formula, case, method, "r_min(Si–O), leaving ligand, reactant [Å]", d_max(Si-O) to the leaving ligand in the reactant [Å], total Mayer-Wiberg bond order to the leaving ligand, k_rel (relaxed force constant) of the bond undergoing dissociation [N/m], sum of Bader atomic charges over the leaving ligand in the reactant [e], electronic dissociation energy with fragments kept at their geometries in the reactant [kJ/mol]
the gas-phase reaction SiCl3(hfac) → SiCl3 + hfac, hfac: hexafluoroacetylacetonato, PBE0-D3(BJ), 1.643, 3.121, 0.68, 412, -0.84, 446
gas-phase reaction SiF3(O2CH) → SiF3 + O2CH, -, PBE0-D3(BJ), 1.642, 2.913, 0.75, 433, -0.81, 528